Simulation summary

Task: estimate the HISS result for a Pb dopant on a vanadium site in tetragonal magnesium vanadium oxide (MgV₂O₄) (I4₁/amd, No. 141) (1 in 8).
Answer: total spin magnetic moment of the cell 1 Bohr magnetons and largest single-site spin moment (m_max) 1.673 Bohr magnetons

Task: estimate the rVV10 result for a neutral S vacancy in trigonal MnS₂O₆F₂ (manganese(II) fluorosulfate) (P3̄, No. 147) (33-atom cell) (remark: doubtful).
Answer: total spin magnetic moment of the cell 9 Bohr magnetons